Computed values

1. ordered W$_{0.5}$Mo$_{0.5}$O$_{3}$ in P4/n, no. 85, (001) in-plane biaxial strain of -1.2%: PBEsol relative change in the (001) interplanar spacing 0.491 %
2. Ba4PbSn5O15 in P4/mmm, +1% biaxial strain in the (001) plane: PBE relative change in the (001) interplanar spacing -0.602 %
3. W$_{3}$Ge$_{2}$Si$_{4}$ in I4/mmm, no. 139, (001) in-plane biaxial strain of +2.25%: PBEsol relative change in the (001) interplanar spacing -0.804 %
4. Mn-Sn compound Mn$_{3}$Sn in I4/mmm, no. 139, (001) in-plane biaxial strain of +1.2%: PBEsol relative change in the (001) interplanar spacing -1.230 %
5. KLaZr$_{2}$O$_{6}$ (potassium lanthanum zirconium oxide) in I$\bar{4}$2m, no. 121, (001) in-plane biaxial strain of -3.6%: r²SCAN relative change in the (001) interplanar spacing 2.810 %
6. CuAu-type In$_{0.5}$Ga$_{0.5}$P, (001) in-plane biaxial strain of +2%: PBE relative change in the (001) interplanar spacing -1.907 %
7. Mn-Fe-Co-Ni compound MnFeCo$_{3}$Ni$_{3}$ in P$\bar{4}$m2, no. 115, (001) in-plane biaxial strain of +2%: PBE relative change in the (001) interplanar spacing -2.520 %
8. Cu$_{2}$ZnSnSe$_{4}$ (copper zinc tin selenide) in I$\bar{4}$2m, no. 121, (001) in-plane biaxial strain of -1.6%: PBEsol relative change in the (001) interplanar spacing 2.043 %
9. LaLuAl$_{2}$O$_{6}$ (lanthanum lutetium aluminum oxide) in I$\bar{4}$2m, no. 121, (001) in-plane biaxial strain of +1.5%: PBE relative change in the (001) interplanar spacing -1.068 %
10. CeAlSn in I41md, -2.4% biaxial strain in the (001) plane: PBEsol relative change in the (001) interplanar spacing 2.048 %
11. Co2HfSi2 in I4/mmm, -4.5% biaxial strain in the (001) plane: PBE relative change in the (001) interplanar spacing 3.581 %
12. ordered W$_{0.75}$Mo$_{0.25}$O$_{3}$ in P4mm, no. 99, (001) in-plane biaxial strain of -2%: PBEsol relative change in the (001) interplanar spacing 2.166 %
13. ordered InAs$_{0.5}$Sb$_{0.5}$ in P$\bar{4}$m2, no. 115, (001) in-plane biaxial strain of +2%: PBEsol relative change in the (001) interplanar spacing -2.376 %
14. ordered PbHf$_{0.5}$Ti$_{0.5}$O$_{3}$ in P4mm, no. 99, (001) in-plane biaxial strain of +2%: PBEsol relative change in the (001) interplanar spacing -1.967 %
15. Ba2ZrS4 in I4/mmm, -0.5% biaxial strain in the (001) plane: PBEsol relative change in the (001) interplanar spacing 0.272 %
16. Ti$_{2}$HfCN$_{2}$ in I4mm, no. 107, (001) in-plane biaxial strain of -1.2%: PBEsol relative change in the (001) interplanar spacing 0.551 %
17. SrPbRu2O6 in I-42m, -0.5% biaxial strain in the (001) plane: PBE relative change in the (001) interplanar spacing 0.465 %
18. Ba$_{2}$SrPbO (barium strontium lead oxide) in P4/mmm, no. 123, (001) in-plane biaxial strain of +1.2%: PBE relative change in the (001) interplanar spacing -1.110 %
19. BiAsO4 in I41/a, +2% biaxial strain in the (001) plane: PBE relative change in the (001) interplanar spacing -2.086 %
20. KCuH3 in I4/mcm, -1.5% biaxial strain in the (001) plane: PBE relative change in the (001) interplanar spacing 0.445 %
21. KLaTi$_{2}$O$_{6}$ (potassium lanthanum titanium oxide) in I$\bar{4}$2m, no. 121, (001) in-plane biaxial strain of +1.5%: PBEsol relative change in the (001) interplanar spacing -1.061 %
22. ordered Sr$_{0.5}$Ca$_{0.5}$CuO$_{2}$ in I4/mmm, no. 139, (001) in-plane biaxial strain of -0.5%: PBE (remark: doubtful) relative change in the (001) interplanar spacing 0.217 %
23. ordered AlAs$_{0.4}$Sb$_{0.6}$ in I$\bar{4}$m2, no. 119, (001) in-plane biaxial strain of +0.5%: PBEsol relative change in the (001) interplanar spacing -0.515 %
24. ε-Ti$_{2}$N, (001) in-plane biaxial strain of -1.6%: r²SCAN relative change in the (001) interplanar spacing 0.808 %
25. Pb$_{2}$TiSnO$_{6}$ (lead titanium tin oxide) in I4mm, no. 107, (001) in-plane biaxial strain of +1.6%: r²SCAN relative change in the (001) interplanar spacing -1.359 %
26. SrSbSe2F in P4/nmm, +1.2% biaxial strain in the (001) plane: PBE+D3(BJ) relative change in the (001) interplanar spacing -1.077 %
27. In$_{5}$N$_{2}$P$_{2}$As in I$\bar{4}$m2, no. 119, (001) in-plane biaxial strain of -1%: PBEsol relative change in the (001) interplanar spacing 1.267 %
28. Cu$_{2}$SiO$_{4}$ in I4$_{1}$/amd, no. 141, (001) in-plane biaxial strain of +0.8%: PBE relative change in the (001) interplanar spacing -2.675 %
29. α-PbO in P4/nmm, +0.75% biaxial strain in the (001) plane: rev-vdW-DF2 relative change in the (001) interplanar spacing -1.202 %
30. ordered Ni$_{3}$Ga$_{0.5}$Al$_{0.5}$ in P4/mmm, no. 123, (001) in-plane biaxial strain of -3%: PBEsol relative change in the (001) interplanar spacing 3.740 %
31. CsFe$_{2}$SiAs in I4mm, no. 107, (001) in-plane biaxial strain of +1%: PBEsol relative change in the (001) interplanar spacing -1.135 %
32. MnFe5Ni6 in P4/mmm, -3% biaxial strain in the (001) plane: PBEsol relative change in the (001) interplanar spacing 2.839 %